Calculations on Zr3PdS in Cmcm with r2SCAN yield a V_zz(S) of 0.98 ×10²¹ V/m², a η_Q(S) of 0.46, an absolute value of eQV_zz/h at the sulfur nucleus of 1.64 MHz and a highest S NQR frequency of 0.848 MHz.
Calculations on Zr2IrAl3 in P6_3/mmc, No. 194 with r2SCAN yield a V_zz(Zr) of 1.54 ×10²¹ V/m², a η_Q(Zr) of 0.00, an absolute value of eQV_zz/h at the zirconium nucleus of 6.56 MHz, a highest Zr NQR frequency of 1.97 MHz, a V_zz(Al) of -1.49 ×10²¹ V/m² and a η_Q(Al) of 0.20.
Calculations on Cu2Fe3Nb(PO4)6 in P1 with r²SCAN+U yield a V_zz(Nb) of -6.45 ×10²¹ V/m², a η_Q(Nb) of 0.42, an absolute value of eQV_zz/h at the niobium nucleus of 49.9 MHz and a highest Nb NQR frequency of 8.19 MHz.
With r2SCAN, we obtain for Ca4AgSn3 in P4/mmm, No. 123 a V_zz(Ca) of 0.55 ×10²¹ V/m², a η_Q(Ca) of 0.51, an absolute value of eQV_zz/h at the calcium nucleus of 0.542 MHz, a highest Ca NQR frequency of 0.113 MHz, a V_zz(Ag) of 0.61 ×10²¹ V/m² and a η_Q(Ag) of 0.00.
With r2SCAN, we obtain for LaCuAl3 in I-4m2, No. 119 a V_zz(La) of 4.03 ×10²¹ V/m², a η_Q(La) of 0.00, an absolute value of eQV_zz/h at the lanthanum nucleus of 20.1 MHz, a highest La NQR frequency of 4.30 MHz, a V_zz(Cu) of -2.61 ×10²¹ V/m² and a η_Q(Cu) of 0.00.
With r²SCAN+rVV10, we obtain for C8H6Br2Cl2CuN4 in P2_1/c, No. 14 a V_zz(Cu) of -9.83 ×10²¹ V/m², a η_Q(Cu) of 0.06, an absolute value of eQV_zz/h at the copper nucleus of 52.3 MHz, a highest Cu NQR frequency of 26.1 MHz, a V_zz(Br) of 26.1 ×10²¹ V/m² and a η_Q(Br) of 0.39.
Calculations on SrCa6Sn3N2 in Cmmm, No. 65 with r2SCAN yield a V_zz(Sr) of -9.40 ×10²¹ V/m², a η_Q(Sr) of 0.04, an absolute value of eQV_zz/h at the strontium nucleus of 69.3 MHz, a highest Sr NQR frequency of 11.6 MHz, a V_zz(N) of -1.36 ×10²¹ V/m² and a η_Q(N) of 0.91.
Calculations on Na2CrHf2Te6 in C2/m, No. 12 with r²SCAN+rVV10 yield a V_zz(Na) of 0.12 ×10²¹ V/m², a η_Q(Na) of 0.94, an absolute value of eQV_zz/h at the sodium nucleus of 0.300 MHz, a highest Na NQR frequency of 0.170 MHz, a V_zz(Cr) of 4.92 ×10²¹ V/m² and a η_Q(Cr) of 0.25.
Calculations on Ti2AuGa in P4/mmm, No. 123 with r2SCAN yield a V_zz(Ti) of 1.49 ×10²¹ V/m², a η_Q(Ti) of 0.00, an absolute value of eQV_zz/h at the titanium nucleus of 8.89 MHz, a highest Ti NQR frequency of 1.91 MHz, a V_zz(Ga) of -8.76 ×10²¹ V/m² and a η_Q(Ga) of 0.00.
Calculations on TiAu3Zn in C2/m with r2SCAN yield a V_zz(Ti) of 0.63 ×10²¹ V/m², a η_Q(Ti) of 0.27, an absolute value of eQV_zz/h at the titanium nucleus of 3.74 MHz, a highest Ti NQR frequency of 0.796 MHz, a V_zz(Zn) of 2.00 ×10²¹ V/m² and a η_Q(Zn) of 0.29.
With r²SCAN+U, we obtain for SrCoCmO4 in I4mm, No. 107 a V_zz(Sr) of -3.00 ×10²¹ V/m², a η_Q(Sr) of 0.00, an absolute value of eQV_zz/h at the strontium nucleus of 22.1 MHz, a highest Sr NQR frequency of 3.69 MHz, a V_zz(Co) of 2.45 ×10²¹ V/m² and a η_Q(Co) of 0.22.
With r2SCAN, we obtain for Hf2TiB2 in Immm, No. 71 a V_zz(Hf) of 8.73 ×10²¹ V/m², a η_Q(Hf) of 0.61, an absolute value of eQV_zz/h at the hafnium nucleus of 711 MHz, a highest Hf NQR frequency of 146 MHz, a V_zz(Ti) of -6.64 ×10²¹ V/m² and a η_Q(Ti) of 0.66.
Calculations on Rb3TlPu2Te6 in C2/m, No. 12 with r²SCAN+rVV10 yield a V_zz(Tl) of -2.60 ×10²¹ V/m² and a η_Q(Tl) of 0.86.
Calculations on Ba3MgZn3 in Cmcm with r2SCAN yield a V_zz(Mg) of -1.48 ×10²¹ V/m², a η_Q(Mg) of 0.60, an absolute value of eQV_zz/h at the magnesium nucleus of 7.10 MHz and a highest Mg NQR frequency of 2.01 MHz.
Calculations on YRuF6 in R-3 with r2SCAN yield a V_zz(F) of 11.9 ×10²¹ V/m² and a η_Q(F) of 0.11.
Calculations on LiAgH2F8 in P-1 with r²SCAN+rVV10 yield a V_zz(Li) of -0.097 ×10²¹ V/m², a η_Q(Li) of 0.28, an absolute value of eQV_zz/h at the lithium nucleus of 0.094 MHz, a highest Li NQR frequency of 0.048 MHz, a V_zz(Ag) of -1.72 ×10²¹ V/m² and a η_Q(Ag) of 0.86.
Calculations on La3ZnO in Imma, No. 74 with r²SCAN+rVV10 yield a V_zz(Zn) of 1.22 ×10²¹ V/m², a η_Q(Zn) of 0.56, an absolute value of eQV_zz/h at the zinc nucleus of 3.59 MHz, a highest Zn NQR frequency of 1.02 MHz, a V_zz(O) of 0.54 ×10²¹ V/m² and a η_Q(O) of 0.48.
With r²SCAN+rVV10, we obtain for Ag6Br5F in P3m1, No. 156 a V_zz(F) of 0.53 ×10²¹ V/m² and a η_Q(F) of 0.00.
Calculations on Fr3Cu3Sb2 in R-3m with r²SCAN+rVV10 yield a V_zz(Cu) of -8.54 ×10²¹ V/m², a η_Q(Cu) of 0.13, an absolute value of eQV_zz/h at the copper nucleus of 45.4 MHz, a highest Cu NQR frequency of 22.8 MHz, a V_zz(Sb) of 0.08 ×10²¹ V/m² and a η_Q(Sb) of 0.00.
Calculations on YGaGe in I4_1md, No. 109 with r2SCAN yield a V_zz(Y) of 0.72 ×10²¹ V/m², a η_Q(Y) of 0.81, a V_zz(Ga) of -2.65 ×10²¹ V/m², a η_Q(Ga) of 0.30, an absolute value of eQV_zz/h at the gallium nucleus of 11.0 MHz and a highest Ga NQR frequency of 5.57 MHz.
Calculations on Ni3FeSe4 in P-43m, No. 215 with r2SCAN yield a V_zz(Ni) of -0.61 ×10²¹ V/m², a η_Q(Ni) of 0.00, an absolute value of eQV_zz/h at the nickel nucleus of 2.39 MHz, a highest Ni NQR frequency of 1.19 MHz, a V_zz(Fe) of 0.00 ×10²¹ V/m² and a V_zz(Se) of 2.46 ×10²¹ V/m².
With r2SCAN, we obtain for SrAg6Au6 in Immm, No. 71 a V_zz(Sr) of 1.12 ×10²¹ V/m², a η_Q(Sr) of 0.30, an absolute value of eQV_zz/h at the strontium nucleus of 8.27 MHz and a highest Sr NQR frequency of 1.37 MHz.
Calculations on Mg7Ga in P-6m2, No. 187 with r2SCAN yield a V_zz(Ga) of 0.21 ×10²¹ V/m², a η_Q(Ga) of 0.00, an absolute value of eQV_zz/h at the gallium nucleus of 0.885 MHz and a highest Ga NQR frequency of 0.442 MHz.
Calculations on La6GeP2Se3 in C2/m, No. 12 with r²SCAN+rVV10 yield a V_zz(Ge) of 0.70 ×10²¹ V/m², a η_Q(Ge) of 0.72, an absolute value of eQV_zz/h at the germanium nucleus of 3.33 MHz, a highest Ge NQR frequency of 0.531 MHz, a V_zz(P) of 0.53 ×10²¹ V/m² and a η_Q(P) of 0.42.